Simulation summary

formula  system  functional  remark  transition level above valence band (+2/+1) [eV]  transition level below conduction band (+2/+1) [eV]  transition level above valence band (+1/0) [eV]  transition level below conduction band (+1/0) [eV]
antiferrodistortive strontium titanium oxide  V_{O} defect, site 4a at 0 0 0.25  HSE06  further charges may be stable; By its imaginary polar vibration the perfect crystal would distort at 0 K, and these numbers are for the undistorted form  3.39  0.00  3.39  0.00